DFT results

1. barium terbium telluride (BaTb₂Te₄) (space group #62): r2SCAN E_f -1.85 eV/atom
2. TaCoNi₂ intermetallic (space group #59): r2SCAN E_f -0.27 eV/atom
3. bismuth gallium sulfide (Bi₃GaS₆) (space group #36): HSE06 E_f -0.43 eV/atom
4. zinc tantalum oxide (Zn₃Ta₂O₈) (space group #15): r2SCAN0 E_f -2.50 eV/atom
5. ε-cobalt (space group #213): r2SCAN E_f 0.05 eV/atom [lab value: Co (β, fcc, Fm-3m): formation enthalpy = 0.11 kcal/mol (298 K, relative to α hexagonal Co)]
6. lanthanum tin oxide (La₂SnO) (space group #63): HSE06 E_f -1.99 eV/atom
7. CoScTe (space group F-43m): r2SCAN E_f -0.77 eV/atom
8. Ge₂Se₃ (space group #164): rev-vdW-DF2 E_f -0.21 eV/atom
9. CaTm2Te4 (space group P2/m): r2SCAN E_f -1.72 eV/atom
10. Nb2Pd (space group Fmmm): r2SCAN E_f -0.24 eV/atom
11. D019 Fe3Ge (space group P63/mmc): r2SCAN E_f -0.04 eV/atom
12. ScAuSi (space group P-6m2): r2SCAN E_f -0.81 eV/atom